Simulation summary

1. Rh in Fm-3m, no. 225, (111) cleavage through a layer of substitutional Cr on Rh sites, Γ_Cr = 4.0 nm⁻² (1 per 4 primitive 2D cells), cell charge q = 0, cleaved between atomic planes spaced by 2.19 Å: r2SCAN+rVV10 on r2SCAN geometries (remark: not checked against measurements; r2SCAN probably overstates the clean faces' magnetism) change in the rigid work of separation per Cr atom (from the pure crystal's) 0.05 eV, peak traction (in rigid separation, estimated at r2SCAN's peak opening) 36.5 GPa, relative change in the peak traction (from the pure crystal's, estimated at r2SCAN's peak opening) -1.5 %